Compound  Symmetry  Theory  Remark  E_mix (ref. ScSeCl and ScTeCl, both Pmmn) [meV/atom]
Sc₄Te₃SeCl₄  Fmm2  SG4  doubtful: it includes the strain energy of another functional's geometry  8.615
Sc₂TeSeCl₂  C2/c  CAM-B3LYP  doubtful: it includes the strain energy of another functional's geometry  8.930
Sc4TeSe3Cl4  Fmm2  r²SCAN+D3(BJ)  -  11.98